Computed values

| crystal | space group | method | result |
|---|---|---|---|
| orthorhombic FeAl2 | Fddd | r2SCAN | hole effective mass along b 1.4 m0; hole mass parallel to the c-axis 1.5 m0; effective hole mass parallel to a 1.9 m0 |
| tetragonal Cs2RbCa2F7 | I4/mmm | r2SCAN | hole effective mass in the ab plane 2.8 m0 |
| C16H12BrClO2S | P-1 | r²SCAN+rVV10 | effective mass of holes at 14° to the ac-plane normal 3.8 m0; hole mass 12° off [101] 6.3 m0; effective hole mass along a direction tilted 28° from the normal to the b–c plane 16 m0 |
| triclinic C12H12Cl4N2O2U | P-1 | r²SCAN+rVV10 | hole eff. mass (2° from a) 0.94 m0; hole mass 12° off [01−1] 34 m0 |
| Pr2PtO4 | Cmce | r2SCAN | hole mass parallel to the c-axis 1.1 m0; hole effective mass along b 1.1 m0 |
| monoclinic HgAs2S4 | C2/m | r²SCAN+rVV10 | effective hole mass parallel to a 0.65 m0; hole effective mass along b 0.90 m0; m_h* (⊥ ab plane) 5.1 m0 |
| KVS2 | C2/c | r²SCAN+rVV10 | hole effective mass along b 1.3 m0; effective hole mass parallel to a 17 m0 |
| C10H13N3O7 | P21 | r²SCAN+rVV10 | effective hole mass parallel to a 5.6 m0; hole effective mass along b 24 m0 |